compound  space group  case  theory  remark  result
Cl-covered InP(110) at a coverage of 2.7 Cl atoms/nm², starting from the clean surface  -  reaction 1/2 Cl2(g) → Cl(surface), 1.47 nm² surface cell  RPBE//r2SCAN+rVV10  r2SCAN+rVV10 missed its lab check on metals; a rebuilt layer, which a real surface needn't reach  mean reaction energy (from zero up to this coverage) -1.61 eV; mean reaction energy (from 1.4 per nm² up to this coverage) -1.77 eV
Ti(C₂H₅)(CH₃)Cl₂···Al(C₂H₅)₂Cl product complex formed by gas-phase ligand exchange between Ti(CH₃)Cl₃ and Al(C₂H₅)₃  -  calculated as a singlet  ωB97X-D3(BJ)  -  Al-Cl distance (bond that the reaction forms) 2.27 Å; Al-Cl Mayer bond order (bond that the reaction forms) 0.63
SiH2Cl adsorbed on Si-terminated tetragonal WSi2(112) precovered with 9.6 Si per nm²  -  1.24 nm² cell  rev-vdW-DF2  this method missed its lab check on clean surfaces; the surface itself rearranges  formation energy (against SiH4(g), HCl(g) and H2(g)) -1.70 eV; change in adsorption energy from the clean surface (positive if weaker) 0.00 eV
zinc-blende cadmium telluride  F4̄3m  Hᵢ–V_Cd, lowest formation energy configuration for each q  r2SCAN  not checked against measurements  lowest principal value of the elastic dipole (positive if it expands the crystal) (charge +1, Fermi level at the valence band top) -0.4 eV; middle principal value of the elastic dipole (positive if it expands the crystal) (charge +1, Fermi level at the valence band top) 2.1 eV; highest principal value of the elastic dipole (positive if it expands the crystal) (charge +1, Fermi level at the valence band top) 4.8 eV
the aqueous reaction Si(CH3)2(OSiH3)(CH2CH2CF3) + HF → SiF(CH3)2(CH2CH2CF3) + SiH3(OH)  -  undissociated molecules at 1 mol/L in pure water, no explicit solvent  DLPNO-CCSD(T)/CBS//B3LYP-D4 plus ωB97M-V/SMD solvation  checked against only a few measurements; the continuum hydrates HF too weakly  Gibbs energy of reaction at 25 °C -30.6 kJ/mol
gaseous Ge(dmae)2⁺  -  doublet, cation of: bis(2-dimethylaminoethoxo)germanium  ωB97X-D3(BJ)  -  Ge-O distance (center to ligand) 1.790 Å; Ge-N distance (center to ligand) 2.118 Å; N-Ge-N angle 177 degrees; smallest N-Ge-O angle 87 degrees; largest N-Ge-O angle 92 degrees; O-Ge-O angle 110 degrees
the reaction N(CH3)2* → CH3NCH2* + H* on Al-terminated θ-CuAl2(001) precovered with 13.7 O per nm²  -  1.46 nm² cell  RPBE//rev-vdW-DF2  the layer has a lower arrangement that the search missed; the barrier may be too high, as the path starts above the reactants' lowest state; the surface itself rearranges; counts from the reactant's rearranged layer; the top may be too high, as its layer is in a higher form than the reactant's; may include a further rebuilding of the surface  energy of the transition state less that on the clean surface, both relative to the gas 0.39 eV
zinc-blende boron phosphide  F4̄3m  W_B, uncharged, spin moment 1 μB per defect, 1e20 defects per cm³  HSE06 (partly with r2SCAN force constants) + T-matrix and Boltzmann transport  the same calculation in r2SCAN missed its lab check; leaves out scattering by the defect's spin or reorientation; rough, as its electronic state depends on the k-points; the force constants are rough  reduction of the lattice thermal conductivity at 300 K 79 %; added thermal resistivity at 300 K 7.0 m K/kW
bare Cu(111)  -  Si atom (bonded to 2 H and 2 N, and to 2 Cu of the surface) of intact adsorbed SiH2(NMe2)2, coverage 1.14 per nm²  r2SCAN ΔSCF on r2SCAN+rVV10 geometries  its lab check passed, but had no case like this  core-level Si 2p3/2 binding energy (from the Fermi level, calibrated to one measured line) 100.80 eV
first transition state in the aqueous cleavage of the Si-H bond of Si(OSiH3)(SiH3)2-H (a cluster model of silicon's native oxide) by NH2O⁻  -  3 further explicit waters, etchant at 1 mol/L, associative path; at this point: Si-O forms and H transfer  B3LYP-D4/C-PCM  -  Si-H distance (bond to the leaving group) 1.482 Å; magnitude of the imaginary frequency 256 cm-1; Si-O distance (forming bond) 2.465 Å; angle between the forming bond and the bond to the leaving group 76 degrees
Ir(111)-(2×2) with 0.25 ML of O in fcc sites  -  surface O atom (bonded to 3 Ir, and to Mo of the adsorbate; 0.1 Å below the adsorbate-free surface's top heavy atom) beside intact adsorbed MoOCl4, at a coverage of 0.98/nm²  r2SCAN+rVV10  at best metastable, as a reacted form is lower  shortest bond length O-Ir 2.03 Å; longest bond length O-Ir 2.07 Å; bond length O-Mo (to the adsorbate) 2.05 Å
gas-phase dissociative electron attachment e⁻ + V(NtBu)I3 → V(NtBu)I2 + I⁻  -  -  PBE0-D3(BJ)//ωB97X-D3(BJ)  not checked against measurements; the double hybrid and the other functionals disagree  thermochemical threshold energy at 0 K -0.80 eV
C_O with an additional F near the a-SiO₂/a-InGaZnO₄ interface, model 2  -  d_int = 1.9 Å (in a-InGaZnO₄, from interface #1)  HSE06  one site in one model; its depth differs with its charge  net spin moment (charge state +5) 0.00 μB
ZrO₂ in the polar orthorhombic (Pca2₁) phase with anion-site N (3.12%) and compensating vacancies on 1.56% of the O sites  -  (001) film at 0% biaxial strain, Zr32O61N2 cell, lowest unconstrained path found for polarization reversal in 32 formula units  HSE06 on r2SCAN+rVV10 geometries  -  calculated band gap (at the transition state) 4.82 eV
alpha-quartz GeO2  P3121  vacancy of O, net spin 1 μB at charge +1 and 0 μB at charge 0, in a metastable form at charge 0  DD-r2SCAN  one charge is never the lowest (negative U); such values missed their lab check  vertical emission energy if radiative (electron capture at charge +1) 1.31 eV; vertical photoionization energy (electron release from charge 0) 4.21 eV; vertical emission energy if radiative (hole capture at charge 0) 3.61 eV; vertical photoionization energy (hole release from charge +1) 6.52 eV
In-Ga-Zn oxide (amorphous, 3:1:1 metal atomic ratio)  -  O atom (bonded to 2 In and 1 Ga; 3.48 Å from the defect) at interstitial H (charge -1; as a hydroxyl; nearest metals Ga at 2.4 Å, In at 2.5 Å, In at 2.6 Å, Ga at 2.9 Å and In at 3.1 Å)  r2SCAN  such values missed their lab check; a learned potential made the glass; it may ionize in a larger cell; metals trap two of the electrons, and in HSE06 such forms are almost never as stable as charge +1; includes a lasting rearrangement of the glass  quadrupole coupling C_Q of ¹⁷O 5.20 MHz; field-gradient asymmetry η 0.83
interstitial oxygen in low-density amorphous InGaZnO₄ (5.53 g/cm³)  -  -  HSE06 (relaxed in HSE06)  a learned potential made the glass; not checked against measurements; it may sooner change its charge at most sites; a lower hop is often missed  standard deviation over sites of the lowest single-hop barrier (charge 0, the O-O bond passes to another pair of O) 0.21 eV
Ni adatom formation via Ni(CH₃C(O)CHC(CH₂)O)* → Ni* + CH₃C(O)CHC(CH₂)O* on the Al-terminated (100) face of NiAl  -  -  rev-vdW-DF2  this method puts whole depositions too far uphill  reaction energy (each species adsorbed separately) -0.36 eV
ZB gallium(III) arsenide  -  Tiᵢ, spin state with total moment 2 μB for defect charge +2 and 3 μB for defect charge +1  HSE06  such barriers missed their lab check, and real ones can be far lower  classical capture barrier from the configuration-coordinate curves (electron capture at charge +2) 1.07 eV; Marcus capture barrier (electron capture at charge +2) 0.92 eV; Marcus capture barrier (hole capture at charge +1) 0.50 eV
bare AlN (101̄0) substrate  -  surface N atom (bonded to 2 Al, and to Ta of the adsorbate; 0.3 Å above the adsorbate-free surface's top heavy atom) beside reacted TaCl5 (split into Cl4Ta (on Al and N) and Cl (on Al)), at a coverage of 1.08/nm²  PBEsol ΔSCF on r2SCAN+rVV10 geometries  its lab check passed, but had no case like this; other products may be lower  core-level N 1s binding energy (from the vacuum level of the adsorbate-free surface, calibrated to one measured line) 401.93 eV; core-level N 1s binding-energy shift (relative to the substrate's own line) 0.58 eV
4H-silicon carbide  -  Si_C–Mg_Si, lowest formation energy configuration for each q  r2SCAN  not checked against measurements  transition level above valence band (0/-1) 1.12 eV; pressure coefficient of the transition level's height above the valence band (0/-1) 12 meV/GPa; pressure coefficient of the transition level's depth below the conduction band (0/-1) -10 meV/GPa
entrance-channel complex of the gas-phase TaH₂I₃ + AlH₃ → TaH₃I₂ + AlH₂I exchange reaction  -  calculated as a singlet  ωB97X-D3(BJ)  -  Al-I distance (bond that the reaction forms) 3.57 Å; Al-I Mayer bond order (bond that the reaction forms) 0.00
Ge(100)-(2×1), with one H on each dimer atom, after adsorbing 0.8 O per nm²  -  removal of one surface atom as Ge(g), 1.28 nm² cell  HSE06//r2SCAN+rVV10  not checked against measurements; an upper bound  removal energy (at the easiest site found, with any ligands taken from the surface) 5.15 eV
a-Si₂N₂O (1.7 NH₂ nm⁻², 3.4 OH nm⁻², 3.4 NH nm⁻²)  -  etch step (*N)(*O)2Si(NH2) + H2O(g) → (*O)2Si(NH2)(OH) + *NH (H2O breaking the Si-N back bond), cleavage of the 1.72 Å bond of the Si initially coordinated by O at 1.63 and 1.64 Å and N at 1.71 and 1.72 Å, cell area 1.18 nm²  r2SCAN+rVV10  its edge-sharing tetrahedra may be unusually reactive; one patch of a glass that a learned potential made; one site of one small amorphous model; the surface is metastable, as it has a lower form  length of the new Si-O bond in the product 1.67 Å; length of the new N-H bond in the product 1.01 Å
zero-bias junction of FE Hf₀.₅Zr₀.₅O₂(001) (Pca2_1) with Ta-terminated TaN(111) on both sides  -  8 cation planes thick, ordered alloy, rock-salt TaN strained to fit the film, abrupt single-domain model, polarization counted from cubic fluorite, with 1/2 F added for each outermost cation at its top interface, at the top electrode  spin-polarized r2SCAN+rVV10 on geometries relaxed without spin  the same calculation in r2SCAN+rVV10 missed its lab check; an electrode reconstructed; includes any change in the interface's bonding  change in the electron barrier on polarization switching (pointing away from the electrode minus toward it) 0.57 eV
clean (110) face of InSb  -  reaction SiH4(g) → SiH3* + H* (dissociative adsorption; SiH3 goes to the Sb atom and H to the In atom) at two bonded surface atoms (bare In and bare Sb), 1.80 nm² surface cell  r2SCAN+rVV10  -  Bader charge of the reacting Sb atom at the transition state -0.54 e; Bader charge of the reacting In atom at the transition state 0.56 e; Bader charge of the reacting Si atom at the transition state 2.47 e; Bader charge of the reacting H atom at the transition state -0.68 e
a-C:H with 36 at.% H (modeled as C₉₆H₅₄)  -  reaction C=C + HBr → C(Br)-CH of one molecule with one C=C bond, lowest value found among bonds of this type  r2SCAN on r2SCAN+rVV10 geometries  the same calculation in r2SCAN+rVV10 missed its lab check on reaction energies; the glass is a bond-switching model  reaction energy (from the free gas and the empty glass, negative if favourable) -1.44 eV
bare Al(111)  -  ordered monolayer of the alkyne C8H6 (R-C≡CH → RCC* + ½ H2, R = phenyl), 4.15 molecules per nm², 2 per cell  r2SCAN+rVV10 on rev-vdW-DF2 geometries  this kind of calculation missed its lab check; such changes were mostly too negative; a thicker slab binds a little more weakly  change in work function on coating -0.94 eV
a-In-Zn-O (cation ratio In:Zn = 2:1)  -  Zn atom (bonded to 4 O; 3.63 Å from the defect) at interstitial H (charge -1; as H on metal; nearest metals In at 1.8 Å, In at 1.9 Å, Zn at 2.9 Å, In at 3.0 Å and In at 3.2 Å)  r2SCAN  not checked against measurements; a learned potential made the glass; usually not the lowest form at this charge; without the cell's charged background, about 0.2 eV higher per unit of positive charge; with the core hole its sign may differ  initial-state Zn 1s binding-energy shift (relative to its element's mean in the defect-free film) 0.32 eV; initial-state Zn 1s binding-energy shift (relative to the same atom without the defect) 0.02 eV
Mo(cyclo[CCHCHCHCHCH])* → Mo* + cyclo[CCHCHCHCHCH]* on Mo(321) with 7.2 C/nm² preadsorbed  -  surface cell area 1.11 nm²  r2SCAN+rVV10//rev-vdW-DF2  the same calculation in rev-vdW-DF2 missed its lab check on clean surfaces' barriers; the surface itself rearranges; the layer rearranges into a higher form than its reference, and a lower one may exist; the barrier may be far too high, as the path may not begin at the reactant's lowest pose  activation barrier from the adsorbed reactant 1.79 eV
gas-phase reaction Mo(MeCp)(CO)(NO) + Si(OH)(OSiH3)3 → MoH(OSi(OSiH3)3)(MeCp)(CO)(NO)  -  second reactant: a molecular model of a lone silanol; surface modeled: silica  ωB97M-V//ωB97X-D3(BJ)  -  Eckart tunneling factor at the highest transition state (100 °C) 1; Eckart tunneling factor at the highest transition state (200 °C) 1; Eckart tunneling factor at the highest transition state (300 °C) 1; Eckart tunneling factor at the highest transition state (400 °C) 1
monoclinic ZrO2  P21/c  H on O's site, threefold O site, charge -1, no free-carrier scattering, 1e20 defects/cm³  r2SCAN + T-matrix and Boltzmann transport  this method missed its lab check on dopants that give free carriers; the change in the bonds probably reaches beyond the atoms calculated; the host's anharmonic force constants fit less well than usual; sensitive to a small gap between the defect's levels  mean phonon-defect scattering rate from the mass change alone (1.5 THz) 0.016 ns⁻¹; mean phonon-defect scattering rate from the mass change alone (2 THz) 0.050 ns⁻¹; mean phonon-defect scattering rate from the mass change alone (3 THz) 0.32 ns⁻¹; mean phonon-defect scattering rate from the mass change alone (4 THz) 3.5 ns⁻¹; mean phonon-defect scattering rate from the mass change alone (6 THz) 9.7 ns⁻¹; mean phonon-defect scattering rate from the mass change alone (8 THz) 24 ns⁻¹